Computed values

| Crystal | Space group | System | Method | Remark | Normal Hall coefficient at 295 K (low field along a, negative for n-type conduction) [×10⁻¹⁰ m³/C] | low-field ordinary Hall constant at 295 K for a field applied along the b direction (positive if hole-like) [×10⁻¹⁰ m³/C] | Weak-field ordinary Hall constant at 295 K for a c-axis field (positive if hole-like) [×10⁻¹⁰ m³/C] | Orientationally averaged weak-field ordinary Hall coefficient at 295 K [×10⁻¹⁰ m³/C] |
|---|---|---|---|---|---|---|---|---|
| Li₂La₂Ge₃ | No. 63 | r²SCAN meta-GGA geometry, axes labelled b, c, a from longest to shortest | r²SCAN with spin–orbit coupling + Boltzmann transport with a constant mean free path | the same calculation in r2SCAN missed its lab check; a component's sign depends on the scattering that is assumed; so anisotropic that a polycrystal's value can lie far from the mean | -14.7 | 7.30 | 34.8 | 9.13 |